We ran SevenNet-0 (machine-learned potential) on Al2Ga3InAs4N2 (Cm, #8) and found that its Voigt–Reuss–Hill shear modulus is 22.60 GPa, its aggregate Young's modulus Y (VRH) is 60.11 GPa, its highest Γ-point phonon frequency of the simulation cell is 584.9 cm^-1 and its mixing energy relative to InGa3Al2N6 and InGa3Al2As6 in the Cm structure is 233.1 meV per atom. We ran PET-OMAD-S+D3(BJ) (machine-learned potential) on SnHfS2Se2 (Pm, #6) and found that its Voigt–Reuss–Hill shear modulus is 24.76 GPa and its aggregate Young's modulus Y (VRH) is 62.26 GPa. We ran DFT (PBE) on In3Ga2PAs4 (R3m) (remark: doubtful) and found that its Voigt–Reuss–Hill shear modulus is 29.02 GPa, its aggregate Young's modulus Y (VRH) is 73.87 GPa, its C11 is 95.38 GPa, its C12 is 36.85 GPa, its C13 is 28.05 GPa and its C33 is 111.1 GPa. We ran MEAM (force field) on CoAl6 (C2/m) and found that its Voigt–Reuss–Hill shear modulus is 38.46 GPa and its aggregate Young's modulus Y (VRH) is 102.3 GPa. When Si8Ge7C (Pm) is calculated with PET-MAD-S 1.6 (machine-learned potential), the Voigt–Reuss–Hill shear modulus is 53.18 GPa, the aggregate Young's modulus Y (VRH) is 132.1 GPa, the highest Γ-point phonon frequency of the simulation cell is 691.9 cm^-1 and the mixing energy relative to SiGe and SiC in the Pm structure is 71.10 meV per atom. We ran MACE-MPA-0+D3(BJ) (machine-learned potential) on Zn2HgCdS4 (Pm, #6) and found that its Voigt–Reuss–Hill shear modulus is 20.40 GPa and its aggregate Young's modulus Y (VRH) is 55.43 GPa. We ran SevenNet-l3i5 (machine-learned potential) on Ga5AlP5N (Cm) and found that its Voigt–Reuss–Hill shear modulus is 39.11 GPa, its aggregate Young's modulus Y (VRH) is 101.2 GPa, its highest Γ-point phonon frequency of the simulation cell is 378.1 cm^-1, its mixing energy relative to Ga5AlN6 and Ga5AlP6 in the Cm structure is 105.4 meV per atom, its Poisson's ratio (Hill) is 0.294 and its empirical-model Hv is 5.905 GPa. When Hg2SSe (P3m1, #156) is calculated with DFT (PBEsol) (remark: doubtful), the Voigt–Reuss–Hill shear modulus is 14.04 GPa, the aggregate Young's modulus Y (VRH) is 38.81 GPa, the C11 is 74.01 GPa, the C12 is 48.90 GPa, the C13 is 39.62 GPa and the C33 is 87.94 GPa. We ran DFT (PBEsol) on Ge5Si7 (Cm, #8) and found that its Voigt–Reuss–Hill shear modulus is 56.76 GPa, its aggregate Young's modulus Y (VRH) is 138.9 GPa, its Poisson's ratio (Hill) is 0.223 and its empirical-model Hv is 8.571 GPa. When VMnO4 (P21/c, #14) is calculated with MACE-MPA-0 (machine-learned potential), the Voigt–Reuss–Hill shear modulus is 56.43 GPa and the aggregate Young's modulus Y (VRH) is 149.2 GPa. When Al5InAs6 (P-3m1, #164) is calculated with MACE-MPA-0 (machine-learned potential), the Voigt–Reuss–Hill shear modulus is 28.10 GPa, the aggregate Young's modulus Y (VRH) is 74.85 GPa, the C11 is 105.5 GPa, the C12 is 55.47 GPa, the C13 is 54.44 GPa and the C33 is 131.1 GPa. When Ga9InAl2N12 (P31m, #157) is calculated with PET-OMat-S+D3(BJ) (machine-learned potential), the Voigt–Reuss–Hill shear modulus is 108.1 GPa, the aggregate Young's modulus Y (VRH) is 268.8 GPa, the highest Γ-point phonon frequency of the simulation cell is 735.3 cm^-1, the mixing energy relative to InGa3N4 and AlGa3N4 in the P3m1 structure is -12.76 meV per atom, the Poisson's ratio (Hill) is 0.244 and the empirical-model Hv is 16.32 GPa. We ran MACE-MPA-0 (machine-learned potential) on YSi2TaO8 (I-4m2, #119) and found that its Voigt–Reuss–Hill shear modulus is 85.97 GPa, its aggregate Young's modulus Y (VRH) is 224.8 GPa, its C11 is 352.9 GPa, its C12 is 68.89 GPa, its C13 is 122.8 GPa and its C33 is 438.3 GPa. We ran MACE-MPA-0+D3(BJ) (machine-learned potential) on Ta2YLaO8 (C2, #5) and found that its Voigt–Reuss–Hill shear modulus is 66.67 GPa, its aggregate Young's modulus Y (VRH) is 173.8 GPa and its highest Γ-point phonon frequency of the simulation cell is 782.6 cm^-1. When NbTaYLaO8 (P2, #3) is calculated with SevenNet-l3i5 (machine-learned potential), the Voigt–Reuss–Hill shear modulus is 56.81 GPa, the aggregate Young's modulus Y (VRH) is 148.8 GPa, the highest Γ-point phonon frequency of the simulation cell is 770.7 cm^-1, the mixing energy relative to LaYTa2O8 and LaYNb2O8 in the P2 structure is -0.043 meV per atom, the Poisson's ratio (Hill) is 0.309 and the speed of sound (longitudinal, polycrystalline) is 5.623 km/s. When MoVGe4 (P21/m, #11) is calculated with PET-OMat-S (machine-learned potential), the Voigt–Reuss–Hill shear modulus is 90.03 GPa, the aggregate Young's modulus Y (VRH) is 222.1 GPa, the Poisson's ratio (Hill) is 0.234, the speed of sound (longitudinal, polycrystalline) is 5.815 km/s, the polycrystalline shear wave velocity is 3.428 km/s and the Debye temperature from elastic constants is 450.7 K.